First-principles data

ωB97M-V//ωB97X-D3(BJ) run on gas-phase dissociation Ir(Me-amd)2⁻ → Ir(Me-amd)⁻ (rearranged) + Me-amd, Me-amd: N,N'-dimethylacetamidinato (remark: not checked against measurements; includes a large, rough spin-orbit shift; more diffuse functions might bind the anion more) finished: dissociation energy (T = 0 K) = 4.20 eV
LDA run on h-BN-like Ga0.75Sc0.25N with 4.17% In substitution on the cation sublattice, layers constrained to be planar, stress-free, one quasi-random Ga34Sc12In2N48 cell (remark: not checked against measurements) finished: a lattice parameter = 3.403 Å, cell parameter c = 4.544 Å
PBEsol + Landauer transport run on B occupying Si sites at the (131) twin plane in C54 TiSi2, 1.37 solute atoms per nm², with a the shortest axis and c the longest (remark: the same calculation in r2SCAN missed its lab check on pure metals' clean boundaries; may not be converged) finished: excess specific resistance relative to the clean boundary = -0.050 fΩ m², Sharvin-corrected specific resistance = 1.87 fΩ m², average electron reflection coefficient = 53.8 %, G/A (Landauer) = 0.2875 ×10¹⁵ S/m²
r²SCAN run on monoclinic gallium(III) oxide, nitrogen–vacancy defect pair (NO–VO), charge -1, at a 4-fold site of O and a 3-fold site of O, C1 symmetry, local vibrational mode: the only one, mainly a stretch of Ga-N (remark: its lab check passed, but had no case like this; may lie within the host's longitudinal optical band) finished: harmonic frequency = 850 1/cm, ν̃_harm (¹⁴N → ¹⁵N at the defect's N) = 830 1/cm, harmonic vibrational wavenumber after ¹⁶O → ¹⁸O isotopic substitution of one O atom near the defect = 845 1/cm
PBEsol run on (-111)-oriented monoclinic HfO2 with a bare surface, band of the symmetric Si-C stretch of CH3 bonded to Si (one mode per cell) at the reacting site after the step SiMe3(NMe2) → SiMe3* + NMe2*, 1.3 nm² cell (remark: not checked against measurements; the product may have lower forms; rough, from few k-points) finished: IR intensity per cell summed over both in-plane directions = 0.3 km/mol
RPBE run on NbRh3 (P63/mmc) (remark: not checked against measurements) finished: A_FS (sum of spin-up and spin-down) = 32.6 Å⁻², v_F (Fermi-surface average) = 5.00 ×10⁵ m/s, g(E_F), electronic density of states per atom at the Fermi level = 0.662 states/(eV atom)
ωB97M-V/SMD//B3LYP-D4 run on transition state in the aqueous cleavage of the Si-C bond of Si(OSiH3)3-CH3 (a cluster model of a low-k organosilicate) by H3PO4, 3 further explicit waters, etchant at 1 mol/L, direct path with no adduct; at this point: Si-O forms, Si-C breaks and 2 H transfers finished: Wiberg bond index (WBI) for the Si-C bond to the departing group = 0.47, IAO partial charge of the central Si = 1.81 e, charge of the departing C atom in the intrinsic atomic orbital basis = -0.87 e, Wiberg index for the partially formed Si-O bond = 0.47
r2SCAN+rVV10 run on short-circuited Rh(110)/wurtzite Al0.67Sc0.33N(0001)/Rh(110) capacitor, 8 cation planes thick, ordered alloy with zigzag chains of the rarer cation, fcc Rh strained to fit the film, abrupt single-domain model, at the interface that the polarization points away from (remark: not checked against measurements; the electrode is strained by up to 5.0%) finished: areal density of Al(film)–Rh(electrode) contacts = 12.1 per nm², shortest Al(film)–Rh(electrode) distance = 2.71 Å, mean separation of film Al and electrode Rh atoms in contact across the interface = 2.95 Å
HSE06//r2SCAN+rVV10 run on initially clean m-ZrO2(-111) with an adsorbed HF density of 6.8 × 10¹⁴ cm⁻², removal of one surface atom as H2O(g), 1.33 nm² cell (remark: not checked against measurements; a rebuilt layer, which a real surface needn't reach; an upper bound) finished: removal energy at the easiest site found, with any ligands taken from the surface = 1.19 eV
RPBE ΔSCF on r2SCAN+rVV10 geometries run on Mo(110) (clean surface), surface Mo atom (bonded to 10 Mo, and to C of the adsorbate; level with the adsorbate-free surface's top heavy atom; one of 4 alike) beside reacted CF2 (split into CF (on Mo) and F (on Mo)), coverage 0.89 per nm² (remark: its lab check passed, but had no case like this; other products may be lower) finished: Mo 3d5/2 BE (vs. E_F, one-point calibration to experiment) = 227.72 eV, Mo 3d5/2 CLS relative to the substrate component = -0.18 eV
r²SCAN run on amorphous indium gallium zinc oxide with an atomic ratio of In:Ga:Zn = 2:1:2, metal atom (of those within 4 Å) whose 1s level changes most at interstitial H (charge +1) (remark: such values missed their lab check; a learned potential made the glass; some sites aren't minima in HSE06; some sites include a lasting rearrangement of the glass) finished: average magnitude of C_Q(⁶⁷Zn) over 7 such Zn sites = 21.3 MHz, ⁶⁷Zn C_Q magnitude (min of 7 Zn sites) = 11.7 MHz, largest absolute ⁶⁷Zn NQCC (C_Q) of 7 sites with Zn in that position = 27.4 MHz, SD (1σ) of abs(C_Q) for ⁶⁷Zn over 7 Zn sites = 6.3 MHz
r2SCAN+rVV10//rev-vdW-DF2 run on Cu(CF3C(O)CC(CF3)O) adsorbed on Al-terminated θ-CuAl2(001) (remark: the same calculation in rev-vdW-DF2 missed its lab check) finished: formation energy (reference states: Cu(s), H2O(g), CH4(g), HF(g), H2(g)) = 8.72 eV
HSE06 run on monoclinic BaZn2 (C2/c), r2SCAN structure, axes c < b < a (remark: in the main functional it relaxed into a higher symmetry) finished: resistivity scaling figure of merit ρλ (constant-λ approximation, from orientation-averaged σ) = 21.2 ×10⁻¹⁶ Ω m²
r2SCAN-D4//ωB97X-D3(BJ) run on the gas-phase addition WO2Cl2 + CH3OH → WO(CH3O)(OH)Cl2 (remark: not checked against measurements) finished: reaction enthalpy ΔH_r (298 K) = -76.8 kJ mol⁻¹
harmonic transition-state theory on optB88-vdW//rev-vdW-DF2 run on CH3CHCH* -> CH3CCH* + H* on RhSi(011) with the MnP structure, Si-terminated, in the b < a < c setting (remark: the same calculation in rev-vdW-DF2 missed its lab check on barriers) finished: log10 of the forward rate coefficient in s⁻¹ at 200 °C = 1.5, log10 of the forward rate coefficient in s⁻¹ at 300 °C = 3.4, log10 of the forward rate coefficient in s⁻¹ at 400 °C = 4.7, log10(k_rev/s⁻¹) at 300 °C, per site at unit coverages = 4.9
PBE0-D3(BJ)//ωB97X-D3(BJ) run on the gas-phase ion-pair formation e⁻ + FeCp2 → FeCp⁺ + Cp⁻ + e⁻ (remark: not checked against measurements) finished: minimum energy thermochemically required for the reaction at 0 K = 8.74 eV